Crystal	Case	Method	Remark	Domain-wall motion barrier per unit wall area [mJ/m²]
180° polarization domain wall with (100) as its wall plane in ferroelectric tetragonal KNbO3	ε_11 = ε_22 = -3%, P ∥ x_3	PBEsol	not checked against measurements; the path didn't fully converge	369.5
180° polarization domain wall with (110) as its wall plane in ferroelectric tetragonal BaTiO3	ε_11 = ε_22 = -3%, P ∥ x_3	HSE06 on r2SCAN+rVV10 geometries	not checked against measurements; may not be converged with the cell's length	138.5